DFT results

Q: What does r²SCAN give for Ni₃WB₄ in Cm?
A: The average distance between W and its 7 nearest neighbours is 2.223 Å and the average distance between Ni and its 7 nearest neighbours is 2.218 Å.

Q: What does r²SCAN give for ZrW3O8 in P1?
A: The average distance between W and its 7 nearest neighbours is 2.078 Å.